Calculated properties

gas-phase dissociative electron attachment e⁻ + SnCl3(SMe) → SnCl3⁻ + SMe by ωB97M-V//ωB97X-D3(BJ) (remark: not checked against measurements) => reaction threshold energy from thermochemistry at 0 K -1.35 eV
gas-phase NH$_2$⁺ formation via e⁻ + Se(NH$_2$)$_2$ → Se(NH$_2$) + NH$_2$⁺ + 2e⁻ by B2GP-PLYP-D3(BJ)//ωB97X-D3(BJ) (remark: not checked against measurements) => reaction threshold energy from thermochemistry at 0 K 13.32 eV
the gas-phase dissociative ionization e⁻ + CHFClI → CHClI + F⁺ + 2 e⁻ by ωB97M-V//ωB97X-D3(BJ) => reaction threshold energy from thermochemistry at 0 K 22.00 eV
the gas-phase dissociative electron attachment e⁻ + PbS → Pb + S⁻ by r2SCAN-D4//ωB97X-D3(BJ) (remark: not checked against measurements; an atom's spin-orbit lowering may be too small) => reaction threshold energy from thermochemistry at 0 K 1.74 eV
gas-phase dissociative ionization e⁻ + c-C4HF7 → c-C4F7⁺ + H + 2 e⁻, parent molecule: heptafluorocyclobutane by ωB97M-V//ωB97X-D3(BJ) => reaction threshold energy from thermochemistry at 0 K 14.26 eV
gas-phase dissociative electron attachment e⁻ + GeMeF3 → GeMeF2⁻ + F by PBE0-D3(BJ)//ωB97X-D3(BJ) (remark: not checked against measurements) => reaction threshold energy from thermochemistry at 0 K 2.97 eV
gas-phase C$_2$H$_4$⁺ formation via e⁻ + InH$_3$(C$_2$H$_4$) → InH$_3$ + C$_2$H$_4$⁺ + 2e⁻ by PBE0-D3(BJ)//ωB97X-D3(BJ) (remark: not checked against measurements) => reaction threshold energy from thermochemistry at 0 K 10.56 eV
the gas-phase dissociative ionization e⁻ + InMe2(acac) → InMe2 + acac⁺ (rearranged) + 2 e⁻, acac: acetylacetonato by ωB97M-V//ωB97X-D3(BJ) (remark: not checked against measurements) => reaction threshold energy from thermochemistry at 0 K 12.40 eV
gas-phase dissociative ionization e⁻ + Ir(CO)(PMe3) → Ir(PMe3)⁺ + CO + 2 e⁻ by PBE0-D3(BJ)//ωB97X-D3(BJ) (remark: not checked against measurements) => reaction threshold energy from thermochemistry at 0 K 9.05 eV
gas-phase electron-impact dissociative ionization SnH$_2$Cl$_2$ + e⁻ → H⁺ + SnHCl$_2$ + 2e⁻ by PBE0-D3(BJ)//ωB97X-D3(BJ) (remark: not checked against measurements) => reaction threshold energy from thermochemistry at 0 K 16.54 eV
gas-phase dissociative electron attachment e⁻ + SiMeI2 → SiI2⁻ + CH3 by r2SCAN-D4//ωB97X-D3(BJ) (remark: not checked against measurements) => reaction threshold energy from thermochemistry at 0 K 0.26 eV
dissociative electron attachment to gas-phase W(CO)$_5$(NH$_3$) producing W(CO)$_4$(NH$_3$)⁻ and CO by ωB97M-V//ωB97X-D3(BJ) (remark: not checked against measurements) => reaction threshold energy from thermochemistry at 0 K 0.54 eV
the gas-phase dissociative electron attachment e⁻ + InMe(NCO) → InMe⁻ + NCO by B2GP-PLYP-D3(BJ)//ωB97X-D3(BJ) (remark: not checked against measurements) => reaction threshold energy from thermochemistry at 0 K 2.59 eV
gas-phase ion-pair formation e⁻ + HfCl3(SMe) → HfCl2(SMe)⁺ (rearranged) + Cl⁻ + e⁻ by ωB97M-V//ωB97X-D3(BJ) (remark: not checked against measurements) => reaction threshold energy from thermochemistry at 0 K 8.90 eV
gas-phase electron-impact dissociative ionization GaH(PH$_3$) + e⁻ → H⁺ + Ga(PH$_3$) + 2e⁻ by ωB97M-V//ωB97X-D3(BJ) (remark: not checked against measurements) => reaction threshold energy from thermochemistry at 0 K 16.29 eV
gas-phase dissociative ionization e⁻ + Ru(cod)(CO)3 → Ru(cod)(CO)2⁺ + CO + 2 e⁻, cod: 1,5-cyclooctadiene by PBE0-D3(BJ)//ωB97X-D3(BJ) (remark: not checked against measurements) => reaction threshold energy from thermochemistry at 0 K 7.87 eV
the gas-phase dissociative electron attachment e⁻ + B(OEt)3 → B(OEt)2⁻ + OEt by ωB97M-V//ωB97X-D3(BJ) (remark: not checked against measurements; a structure keeps a stray imaginary mode) => reaction threshold energy from thermochemistry at 0 K 5.23 eV
formation of the SnF(OH)⁺/F⁻ ion pair in electron collisions with free SnF$_2$(OH) molecules by ωB97M-V//ωB97X-D3(BJ) (remark: not checked against measurements) => reaction threshold energy from thermochemistry at 0 K 9.58 eV
gas-phase dissociative electron attachment e⁻ + BEtCl2 → BCl2⁻ + C2H5 by ωB97M-V//ωB97X-D3(BJ) (remark: not checked against measurements) => reaction threshold energy from thermochemistry at 0 K 3.04 eV
gas-phase NH$_2$⁺ formation via e⁻ + SnF(NH$_2$)$_2$ → SnF(NH$_2$) + NH$_2$⁺ + 2e⁻ by PBE0-D3(BJ)//ωB97X-D3(BJ) (remark: not checked against measurements) => reaction threshold energy from thermochemistry at 0 K 12.26 eV
gas-phase dissociative electron attachment e⁻ + AsCl2(NHtBu) → AsCl2⁻ + NHtBu by PBE0-D3(BJ)//ωB97X-D3(BJ) (remark: not checked against measurements; a ground state's spin is unsure) => reaction threshold energy from thermochemistry at 0 K 1.08 eV
the gas-phase dissociative electron attachment e⁻ + MnI2 → MnI⁻ + I by CCSD(T)//ωB97X-D3(BJ) (remark: not checked against measurements) => reaction threshold energy from thermochemistry at 0 K 1.60 eV
gas-phase dissociative ionization e⁻ + GaMe(NCO) → GaMe⁺ + NCO + 2 e⁻ by CCSD(T)//ωB97X-D3(BJ) (remark: not checked against measurements) => reaction threshold energy from thermochemistry at 0 K 10.76 eV
the gas-phase dissociative electron attachment e⁻ + HfO2 → HfO + O⁻ by B2GP-PLYP-D3(BJ)//ωB97X-D3(BJ) (remark: not checked against measurements) => reaction threshold energy from thermochemistry at 0 K 4.06 eV